Simulation summary

| Crystal | Space group | System | Method | Result | expt. |
|---|---|---|---|---|---|
| Sr2HfSnO6 | I4/m | - | GGA-PBEsol | a-axis length 5.698 Å; unit cell dimension c 8.220 Å; ρ 7.072 g cm⁻³; mean distance to the closest neighbouring atom 2.164 Å; mean separation ⟨d⟩ between strontium and its 8 closest neighbors 2.724 Å | - |
| Al2ScGa3N6 | P31m, No. 157 | - | GGA-PBEsol | a-axis length 5.582 Å; unit cell dimension c 5.103 Å; ρ 4.729 g cm⁻³; mean distance to the closest neighbouring atom 1.927 Å; minimum interatomic distance 1.880 Å | - |
| WMoSSe3 | P3m1 | Ta substituting for W (next to 3 S and 3 Se), 1 in 6 | PBE+D3(BJ) | a-axis length 3.261 Å; unit cell dimension c 25.07 Å; doped-site bond distance d_avg, averaged over the 6 nearest neighbours 2.508 Å; relative change in volume per atom 0.383 % | - |
| Na2BrF | P4/mmm, No. 123 | substitutional Cl impurity at the Br site, 1 out of 8 | GGA-PBE | a-axis length 3.913 Å; unit cell dimension c 5.463 Å; doped-site bond distance d_avg, averaged over the 6 nearest neighbours 2.687 Å; relative change in volume per atom -1.587 % | - |
| ordered Hf0.25Zr0.75O2 | Immm, No. 71 | - | GGA-PBE | a-axis length 6.512 Å; b 6.914 Å; unit cell dimension c 6.922 Å | - |
| beta-cristobalite SiO2 | I-42d, No. 122 | - | GGA-PBE | a-axis length 5.031 Å; unit cell dimension c 7.376 Å | a = 5.07, c = 7.17 Å (β-cristobalite) |
| CaCN2 | R-3m, No. 166 | - | r2SCAN meta-GGA | a-axis length 3.682 Å; unit cell dimension c 14.80 Å | a = 3.67, c = 14.85 Å (CsCl2I type) |
| W3MoS8 | Pmm2 | P substituting for S (site 1 of 4), 1 in 16 | PBE+D3(BJ) | a-axis length 3.163 Å; b 11.94 Å; unit cell dimension c 5.481 Å; doped-site bond distance d_avg, averaged over the 3 nearest neighbours 2.413 Å; relative change in volume per atom -0.954 % | - |